First-principles data

[r²SCAN] amorphous Si3N4 with one added Rh atom, charge state +1, averaged over the lowest-energy site in each cell (remark: this method missed its lab check; a learned potential made the glass; the guest binds to a flaw of the glass in some cells): nearest-neighbor distance of Rh = 2.03 Å